Computed values

CN4Nb4Ta (space group P3m1, No. 156) by HISS => density of states within about 0.2 eV of the Fermi level 0.204 states/eV per atom
SrNi2Zn3 (space group P6/mmm) by DFT-HSE06 => density of states within about 0.2 eV of the Fermi level 0.383 states/eV per atom
CoNi3 intermetallic (space group R-3m, No. 166), +2.4% equibiaxial strain in (0001) by MACE-MPA-0 (machine-learned potential) => volume 11.3 Å³ per atom
RuGa2 intermetallic (space group Fddd, No. 70) by DFT-r2SCAN => bulk modulus 181 GPa
lanthanum palladium silver germanide La2PdAgGe2 (space group P-6m2, No. 187) by DFT-HSE06 (remark: doubtful: it includes the strain energy of another functional's geometry) => formation energy -0.89 eV per atom
aluminum gallium selenide AlGaSe2 (space group Cm, No. 8) by DFT (LDA) => lowest optical phonon at the zone centre (negative if imaginary) 52.28 cm⁻¹
CaZn7O8 (space group P3m1) by AM05 => mean electron effective mass 0.19 electron masses
hafnium phosphide HfP2 (space group P6/mmm, No. 191) by DFT-r2SCAN => density 8.300 g/cm³, mean distance to the nearest neighbour 2.538 Å, lattice constant a 4.093 Å, lattice constant c 3.315 Å, mean distance from the P site to its 3 nearest neighbours 2.363 Å [experimental value: HfP2 (Pnma): density 8.165 g/cm³ (X-ray)]
W4SiC3 (space group Fmm2) by DFT (LDA) => density of states within about 0.4 eV of the Fermi level 0.262 states/eV per atom
AlGa3N2P2 (space group P3m1, No. 156) by DFT-PBEsol => elastic constant C44 51.80 GPa, Poisson's ratio (Hill average) 0.280, Vickers hardness (empirical estimate) 8.954 GPa, longitudinal speed of sound in a polycrystal 6.622 km/s, transverse speed of sound in a polycrystal 3.659 km/s, elastic Debye temperature 489.1 K
hafnium platinum sulfide Hf2PtS6 (space group P-3m1, No. 164), +1% uniaxial strain parallel to [11-20] by HSE06+D3 => lowest optical phonon at the zone centre (negative if imaginary) 16.02 cm⁻¹
Sr5Mg (space group P4/mmm) by MS1 => density of states within about 0.2 eV of the Fermi level 1.129 states/eV per atom